DFT results

[HSEsol] BaSrTi2O6 (Imm2), neutral Ti vacancy, 30-atom cell: computed widest gap near the Fermi level = 2.485 eV, computed gap between filled and empty levels = 0.000 eV, net spin moment of the cell = 4 μB, largest spin moment on one atom = 0.455 μB [experimental value: Ba0.5Sr0.5TiO3 (alloy, Pm-3m): optical gap = 3.96 eV (film)]
[r²SCAN+D4] zincblende GaN, V(N)^0, 32-atom cell: computed widest gap near the Fermi level = 2.762 eV, computed gap between filled and empty levels = 0.000 eV [experimental value: undoped GaN (zincblende, F-43m): band gap = 3.3 eV (0 K, direct)]
[MACE-MPA-0 (machine-learned potential)] hafnium titanium nitride HfTi2N3 (P-3m1) (remark: without LO-TO splitting): top optical phonon = 510 cm⁻¹
[DFT-PBEsol] rhodium nickel arsenide RhNiAs (P4/nmm), (100) surface, 3.6 Å film: density of states within about 0.2 eV of the Fermi level = 0.820 states/eV per atom
[DFT-PBE] Cd2ZnHgSSe3 (Pm): volume = 27.3 Å³ per atom
[DFT-PBE] hafnium zirconium titanium nitride HfZrTiN3 (C2): density of states within about 0.4 eV of the Fermi level = 0.393 states/eV per atom
[DFT-PBE] β-cristobalite SiO2 (I-42d): lattice constant a = 5.031 Å, lattice constant c = 7.376 Å [experimental value: a = 5.07, c = 7.17 Å (β-cristobalite)]
[DFT-r2SCAN] rocksalt PbTe, Ag(Pb), 1 in 16: computed widest gap near the Fermi level = 0.980 eV, computed gap between filled and empty levels = 0.000 eV [experimental value: undoped PbTe (rock salt, Fm-3m): band gap = 0.31 eV (300 K)]
[SevenNet-0 (machine-learned potential)] hafnium zirconium oxide Hf3ZrO8 (Immm): shear modulus (Hill average) = 90.13 GPa, Young's modulus (Hill average) = 233.8 GPa, Poisson's ratio (Hill average) = 0.297, longitudinal speed of sound in a polycrystal = 6.206 km/s, transverse speed of sound in a polycrystal = 3.333 km/s, elastic Debye temperature = 472.8 K
[DFT-r2SCAN] La-Pd-Ga compound LaPd2Ga3 (P6/mmm), V(Ga)^0, 36-atom cell: density of states within about 0.4 eV of the Fermi level = 0.422 states/eV per atom
[DFT (LDA)] V-Mn-Fe compound V2MnFe (P4/mmm), (110) surface, 8.0 Å film (remark: doubtful): work function = 4.60 eV
[DFT-PBE] Ga4As3P (P-43m), Si substituting for Ga, 1 in 16: lattice constant a = 5.694 Å, mean distance from the doped site to its 4 nearest neighbours = 2.402 Å, change in volume per atom = 0.345 %
[DFT-PBEsol] scandium gallium oxide ScGaO3 (R-3) (remark: doubtful: it includes the strain energy of another functional's geometry): energy of formation = -2.74 eV per atom
[HSE06@PBE] hafnium zirconium oxide HfZrO4, (010) slab, about 10 Å thick (on the ordered crystal's own axes), with Se for the outermost O: ionization potential = 6.97 eV
[PET-MAD-S 1.6 (machine-learned potential)] Sb2Te3(010) slab (Immm), 9.4 Å film: surface energy = 0.19 J/m²
[DFT-r2SCAN] Co3Ti3GeSi2 (P-62m), Sb(Si), 16.7% Sb: density of states within about 0.4 eV of the Fermi level = 0.678 states/eV per atom
[rVV10] ZrHfSe2Te2 (P2/m), freestanding sheet, 1 layer: work function = 5.05 eV
[DFT-PBE] copper scandium tungsten oxide CuScW2O8 (C2/c) (remark: doubtful: it includes the strain energy of another functional's geometry): energy of formation = -2.21 eV per atom
[DFT-PBEsol] Al3Ga3As5Sb (P3m1), P(As) (site 3 of 5), 1 in 15 (remark: doubtful: it includes the strain energy of another functional's geometry): substitution energy = -0.11 eV
[DFT-PBE] strontium chromium nitride Sr3CrN3 (P63/m), (0001) surface, 5.3 Å film (remark: doubtful): electron affinity = 1.89 eV
[DFT-HSE06] Mg5S4Te(100) slab (I-4m2), 8.3 Å film: computed smallest direct gap = 2.751 eV
[DFT-PBE] epsilon-Ti2N(100) slab (P42/mnm), 14.9 Å film: density of states within about 0.2 eV of the Fermi level = 0.826 states/eV per atom
[HSE03] NaBaBi (P-62m): computed band gap = 0.81 eV
[DFT-PBE] tantalum hafnium niobium silicide TaHf2NbSi4 (Pmmm): computed band gap = 0.00 eV